First-principles data

DFT (PBE) gives a C atom occupying a N lattice site in anti-NiAs-type NNb (1 of 18 replaced) an energy of substitution of 1.0 eV.
AM05 predicts that Sn substituting for Ga in CuPt-ordered InGaAs2 in R3m (1 in 7) (remark: doubtful: it includes the strain energy of another functional's geometry) has an energy of substitution of 0.9 eV.
PET-OMAD-S (machine-learned potential) gives Li substituting for Ga in AuGaAl in I-4m2 (under +4.5% of biaxial strain in the (001) plane, 1 in 8) an energy of substitution of -0.2 eV.
PBE+D3(BJ) predicts that a Cl atom occupying a S lattice site (site 1 of 2) in Mo4S2Se5Te in P3m1, trigonal (1 of 6 replaced) has an energy of substitution of 1.1 eV.
optB88-vdW gives Cr substituting for Sn in pyrite-type SnO2 in Pa-3 (1 in 8) (remark: doubtful: it includes the strain energy of another functional's geometry) an energy of substitution of -0.4 eV.
DFT (LDA) predicts that a Pb atom occupying an Ag lattice site (site 1 of 2) in Ag2O in Cmme, orthorhombic ((110)-oriented, in-plane biaxial strain of +1.6%, 1 of 16 sites doped) (remark: doubtful: it includes the strain energy of another functional's geometry) has an energy of substitution of -0.5 eV.
vdW-DF-C09 gives a Sb atom occupying a Te lattice site (site 2 of 4) in Bi4GeSnTe8 in P-1, triclinic (1 of 16 replaced) (remark: doubtful: it includes the strain energy of another functional's geometry) an energy of substitution of 0.7 eV.
DFT (PBEsol) gives an In atom occupying a Ti lattice site in IrO4Ti in P-421m, tetragonal (1 of 4 replaced) (remark: doubtful) an energy of substitution of 5.1 eV.
DFT (PBEsol) predicts that a Ru atom occupying an Ir lattice site (next to 3 Ga and 6 Th) in GaIrTh in P31m, trigonal (1 of 9 replaced) has an energy of substitution of 0.9 eV.
PW91 predicts that a Bi atom occupying a La lattice site in AlLaO3 in Imma, orthorhombic (1 of 8 replaced) (remark: doubtful: it includes the strain energy of another functional's geometry) has an energy of substitution of 6.4 eV.
PET-OMat-S+D3(BJ) (machine-learned potential) gives Al substituting for Ge (site 2 of 2) in Ge3SiO8 in C2 (1 in 6) an energy of substitution of -1.0 eV.
DFT (PBEsol) gives a Cu atom occupying a Zn lattice site in Cd2Te3Zn in I-4m2, tetragonal (1 of 5 replaced) (remark: doubtful) an energy of substitution of 1.1 eV.
DFT (PBEsol) predicts that Mn substituting for Ti in TiNbCN in R3m (1 in 7) has an energy of substitution of 3.4 eV.
PET-OMAD-S (machine-learned potential) gives Bi substituting for Ge (site 1 of 4) in SnSi3Ge4 in P1 (1 in 16) an energy of substitution of 1.1 eV.
MACE-MPA-0 (machine-learned potential) predicts that a Cd atom occupying an In lattice site in GaInO6Zn3 in R3m, rhombohedral (1 of 4 replaced) has an energy of substitution of 2.1 eV.
SevenNet-0 (machine-learned potential) predicts that a Ga atom occupying a Si lattice site in edgarbaileyite (Hg6O7Si2) (1 of 4 replaced) has an energy of substitution of 4.0 eV.
DFT (PBE) gives a B atom occupying a C lattice site (next to 2 Hf and 4 Zr) in C2HfN3Zr4 in Cm, monoclinic (1 of 6 replaced) an energy of substitution of 0.9 eV.
PET-OMat-S (machine-learned potential) predicts that an Au atom occupying a Pt lattice site (6-fold site) in KPt2Se3 in R-3m, rhombohedral (1 of 8 replaced) has an energy of substitution of 1.4 eV.
optB88-vdW predicts that a Mg atom occupying a Ga lattice site (site 2 of 2) in Ga2InN3 in P63mc, hexagonal (1 of 12 replaced) (remark: doubtful: it includes the strain energy of another functional's geometry) has an energy of substitution of 0.5 eV.
LAK predicts that an As atom occupying a Te lattice site in Cd2STe in P-4m2, tetragonal (1 of 8 replaced) (remark: doubtful: it includes the strain energy of another functional's geometry) has an energy of substitution of 1.6 eV.
DFT (r2SCAN) predicts that Si substituting for N (next to 4 Sc and 2 Y) in Y2Sc3N5 in Immm (1 in 15) has an energy of substitution of 6.9 eV.
MACE-MPA-0 (machine-learned potential) gives Cl substituting for O in Si2N2O in Cmc21 (1 in 6) an energy of substitution of 4.1 eV.
SCAN gives a Se atom occupying an As lattice site in AsHMg2 in P4/mmm, tetragonal (1 of 8 replaced) (remark: doubtful: it includes the strain energy of another functional's geometry) an energy of substitution of -0.8 eV.
r2SCAN+D3(BJ) gives F substituting for O (next to 1 Cd and 3 Sn) in CdSn2O3 in C2/m (1 in 18) an energy of substitution of 0.1 eV.
MACE-MPA-0 (machine-learned potential) gives a Te atom occupying a Cl lattice site in ClMg2P in R3m, rhombohedral (1 of 7 replaced) an energy of substitution of 0.4 eV.
DFT (PBEsol) gives N substituting for C (next to 6 Zr) in Zr3NbC4 in R-3m (1 in 16) an energy of substitution of -2.4 eV.
DFT (PBEsol) predicts that a Mn atom occupying a Ti lattice site (site 2 of 3) in Al9Nb3Ti4 in P4/mmm, tetragonal (1 of 8 replaced) has an energy of substitution of 0.6 eV.
PBE+D3(BJ) predicts that a N atom occupying an O lattice site (site 2 of 4) in O4PtRh in P3m1, trigonal (1 of 16 replaced) has an energy of substitution of 2.7 eV.
DFT (PBEsol) predicts that a Sn atom occupying a Ga lattice site in Al3Ga2Sb5 in C2, monoclinic (1 of 6 replaced) (remark: doubtful) has an energy of substitution of 0.8 eV.
DFT (PBE) gives a Nb atom occupying a Ta lattice site in Al2TaTi in Pmmm, orthorhombic (1 of 8 replaced) (remark: doubtful: it includes the strain energy of another functional's geometry) an energy of substitution of -0.2 eV.
MACE-MPA-0 (machine-learned potential) predicts that Se substituting for S (next to 3 Nb) in NbWS4 in P-6m2 (1 in 16) (remark: doubtful: it includes the strain energy of another functional's geometry) has an energy of substitution of 0.2 eV.
PET-OMat-S (machine-learned potential) predicts that an Al atom occupying a Si lattice site in GePd2Si in Pmc21, orthorhombic (1 of 8 replaced) has an energy of substitution of -0.7 eV.